Simulation summary

1. B4Ni (space group R-3m), (0001) biaxial strain, ε = -1%: MACE-MPA-0 (machine-learned potential) (remark: without LO-TO splitting) highest phonon wavenumber at q = 0 (without LO–TO splitting) 735 cm⁻¹
2. O4PtTi (space group I41md): GGA-PBEsol (remark: without LO-TO splitting) highest phonon wavenumber at q = 0 (without LO–TO splitting) 755 cm⁻¹